Computed values

When the recoil ejection of H from the surface of Si(100)-(2×1) surface with all dimers doubly occupied by H (one per dimer atom) (1.18 nm² cell at 0 K, topmost H with 1 H-Si bond to the surface, kick at 50° from the outward normal and a random open azimuth) is calculated with r²SCAN (remark: this method missed its lab check on differences between elements' cohesive energies), the frozen-atom removal energy (to take neutral H far away with every atom frozen) is 3.51 eV. We ran r²SCAN on the recoil ejection of CH from the surface of diamond(100)-(2×1), with one H on each dimer atom (kick along the outward normal to the group CH as a whole, which has 3 C-C bonds to the surface and whose C lies 1.01 Å below the highest atom, 1.01 nm² cell at 0 K) (remark: this method missed its lab check on differences between elements' cohesive energies) and found that its frozen-atom removal energy (to take neutral CH far away with every atom frozen) is 11.65 eV. When the recoil ejection of TiO from the surface of clean TiN(100) after replacing N with 2 O at 5.6 nm⁻² (kick along the outward normal to the group TiO as a whole with ligands that it shared with its neighbours, which has 1 Ti-N, 3 Ti-O and 1 O-Ti bonds to the surface and whose Ti is outermost, 0.71 nm² cell at 0 K) is calculated with r²SCAN (remark: not checked against measurements), the frozen-atom removal energy (to take neutral TiO far away with every atom frozen) is 12.80 eV. When the recoil ejection of AlF from the surface of F/Al(111) at a coverage of 3.6 atoms/nm² (kick away from the surface along its normal, on AlF as a whole, 3 Al-Al and 2 Al-F anchoring bonds, Al 1.57 Å below the topmost atom, 0.83 nm² cell, 0 K) is calculated with RPBE on r²SCAN geometries (remark: the same calculation in r2SCAN missed its lab check on differences between elements' cohesive energies), the frozen-atom removal energy (to take neutral AlF far away with every atom frozen) is 2.83 eV. When the recoil ejection of H2O from the surface of α-quartz SiO2(0001) with 9.7 geminal silanols per nm² after addition of 1.4 HF per nm² (centre-of-mass kick of H2O away from the surface along its normal, H2O not covalently bonded, H uppermost, 1.44 nm² cell, 0 K) is calculated with RPBE on r²SCAN geometries (remark: not checked against measurements), the frozen-atom removal energy (to take neutral H2O far away with every atom frozen) is 0.43 eV. When the recoil ejection of W from the surface of O/W(110) at a coverage of 1.2 atoms/nm² (outward normal kick, W site with 10 W-W and 1 W-O bonds to the surface, 1.16 Å down from the uppermost atom, 0.85 nm² surface cell at 0 K) is calculated with r²SCAN+rVV10 on r²SCAN geometries (remark: the same calculation in r2SCAN missed its lab check on differences between elements' cohesive energies; the free atom's calculated spin isn't the real one's), the frozen-atom removal energy (to take neutral W far away with every atom frozen) is 10.71 eV. We ran r²SCAN on the recoil ejection of HCl from the surface of HCl-modified (7.2 nm⁻²) reconstructed a-Al2O3 surface with OH (centre-of-mass kick of HCl away from the surface along its normal, HCl not covalently bonded, Cl uppermost, 1.11 nm² cell, 0 K) (remark: not checked against measurements; a learned potential made the glass) and found that its frozen-atom removal energy (to take neutral HCl far away with every atom frozen) is 0.36 eV. We ran HSE06 on r²SCAN geometries on the recoil ejection of Hf from the surface of reconstructed bare monoclinic HfO2(001) with O then replaced by 2 F at 2.8 per nm² (out-of-plane outward kick to Hf, surface bonds 4 Hf-O and 2 Hf-F, 1.21 Å below the highest atom, 1.06 nm² cell, T 0 K) (remark: not checked against measurements) and found that its frozen-atom removal energy (to take neutral Hf far away with every atom frozen) is 25.61 eV. When the recoil ejection of Mo from the surface of 1L MoS2 with 1.4 Cl_S substitutions per nm² (out-of-plane outward kick to Mo, surface bonds 5 Mo-S and 1 Mo-Cl, 1.77 Å below the highest atom, 1.40 nm² cell, T 0 K) is calculated with r²SCAN (remark: not checked against measurements), the frozen-atom removal energy (to take neutral Mo far away with every atom frozen) is 11.00 eV. We ran PBEsol on r²SCAN geometries on the recoil ejection of In from the surface of (110) face of InP with no adsorbed species (θ = 25° from the outward normal, φ random over open azimuths, In with 3 In-P surface bonds sitting 0.64 Å beneath the highest atom, 1.47 nm² cell, T = 0 K) (remark: not checked against measurements) and found that its frozen-atom removal energy (to take neutral In far away with every atom frozen) is 6.35 eV. We ran r²SCAN on the recoil ejection of MgCl from the surface of initially bare MgO(100), then modified (O replaced by 2 Cl: 5.7 per nm²) (kick along the outward normal to the group MgCl as a whole with ligands that it shared with its neighbours, which has 5 Mg-Cl and 1 Cl-Mg bonds to the surface and whose Mg lies 1.42 Å below the highest atom, 1.41 nm² cell at 0 K) (remark: not checked against measurements) and found that its frozen-atom removal energy (to take neutral MgCl far away with every atom frozen) is 7.54 eV. When the recoil ejection of Si from the surface of β-Si3N4 (10-10), starting from the bare surface, with 3 O in place of 2 N at 6.0 per nm² (PKA: Si with 4 Si–O bonds to the surface, depth from topmost atom: 2.42 Å, direction: outward normal, cell: 1.32 nm², temperature: 0 K) is calculated with RPBE on r²SCAN geometries (remark: not checked against measurements), the frozen-atom removal energy (to take neutral Si far away with every atom frozen) is 18.86 eV. We ran PBEsol on r²SCAN geometries on the recoil ejection of NH from the surface of AlN (10-10) bearing one NH2 on every topmost Al atom and one H on every topmost N atom (center-of-mass impulse on NH along the outward normal, with its N atom 2.61 Å below the highest atom and 3 N-Al bonds to the substrate, cell area 0.93 nm², T = 0 K) (remark: not checked against measurements) and found that its frozen-atom removal energy (to take neutral NH far away with every atom frozen) is 8.04 eV. When the recoil ejection of RuCl from the surface of Cl/Ru(0001) at a coverage of 4.0 atoms/nm² (kick along the outward normal to the group fragment of 1 Ru and 1 Cl as a whole with ligands that it shared with its neighbours, which has 9 Ru-Ru and 2 Cl-Ru bonds to the surface and whose Ru lies 1.95 Å below the highest atom, 0.76 nm² cell at 0 K) is calculated with r²SCAN+rVV10 on r²SCAN geometries (remark: the same calculation in r2SCAN missed its lab check on differences between elements' cohesive energies), the frozen-atom removal energy (to take neutral fragment of 1 Ru and 1 Cl far away with every atom frozen) is 9.34 eV. When the recoil ejection of O from the surface of O/Cu(111) at a coverage of 9.1 atoms/nm² (oxygen at the very top of the slab, attached through 3 O–Cu bonds, recoiling perpendicularly outward, 0 K, 0.66 nm² cell) is calculated with RPBE on r²SCAN geometries (remark: the same calculation in r2SCAN missed its lab check on differences between elements' cohesive energies), the frozen-atom removal energy (to take neutral O far away with every atom frozen) is 5.68 eV. When the recoil ejection of H from the surface of 2×1-reconstructed Si0.5Ge0.5(100) with one H on each dimer atom, modified by adding O at 19.6 per nm² (H recoil perpendicular to and away from the surface, site 0.63 Å below the outermost atom, 1 H–O surface bond, cell area 1.22 nm², 0 K) is calculated with PBEsol on r²SCAN geometries (remark: not checked against measurements), the frozen-atom removal energy (to take neutral H far away with every atom frozen) is 5.18 eV. We ran PBEsol on r²SCAN geometries on the recoil ejection of O from the surface of reconstructed adsorbate-free β-Ga2O3(010) (O on top of the slab, bound to the surface by 2 O-Ga bonds, kicked 25° off the outward normal along a random unobstructed azimuth, 1.37 nm² lateral cell, 0 K) (remark: not checked against measurements) and found that its frozen-atom removal energy (to take neutral O far away with every atom frozen) is 6.65 eV. We ran r²SCAN on the recoil ejection of Mo from the surface of F/Mo(110) at a coverage of 4.8 atoms/nm² (outward normal kick, Mo site with 10 Mo-Mo and 2 Mo-F bonds to the surface, 1.37 Å down from the uppermost atom, 0.84 nm² surface cell at 0 K) (remark: this method missed its lab check on differences between elements' cohesive energies) and found that its frozen-atom removal energy (to take neutral Mo far away with every atom frozen) is 7.05 eV. When the recoil ejection of Cl from the surface of pristine Ge(100) in the p(2×2) buckled-dimer reconstruction after an uptake of 1.6 HCl nm⁻² (outermost Cl atom with 1 Cl-Ge bond to the surface, recoil along the outward surface normal, 1.28 nm² cell, 0 K) is calculated with r²SCAN (remark: this method missed its lab check on differences between elements' cohesive energies), the frozen-atom removal energy (to take neutral Cl far away with every atom frozen) is 3.64 eV. When the recoil ejection of Ga(OH) from the surface of GaN(0001) with 3/4 ML OH and 1/4 ML H2O on the Ga top layer (center-of-mass impulse on Ga(OH) along the outward normal, with its Ga atom 2.34 Å below the highest atom and 3 Ga-N bonds to the substrate, cell area 1.05 nm², T = 0 K) is calculated with r²SCAN+rVV10 on r²SCAN geometries (remark: not checked against measurements), the frozen-atom removal energy (to take neutral Ga(OH) far away with every atom frozen) is 7.64 eV. We ran PBEsol on r²SCAN geometries on the recoil ejection of AsCl from the surface of initially bare GaAs(110), then modified (added Cl: 1.5 per nm²) (kick along the outward normal to the group AsCl as a whole, which has 3 As-Ga bonds to the surface and whose As lies 1.99 Å below the highest atom, 1.35 nm² cell at 0 K) (remark: not checked against measurements) and found that its frozen-atom removal energy (to take neutral AsCl far away with every atom frozen) is 4.69 eV. We ran r²SCAN on the recoil ejection of ZnF from the surface of wurtzite-phase ZnO (10-10), bare prior to replacing O with 2 F (4.5 per square nanometre) (collective outward-normal kick to ZnF including bridging ligands, 1 Zn-O, 4 Zn-F and 1 F-Zn surface bonds, Zn 0.88 Å below the highest atom, 1.34 nm² cell, 0 K) (remark: not checked against measurements) and found that its frozen-atom removal energy (to take neutral ZnF far away with every atom frozen) is 8.36 eV.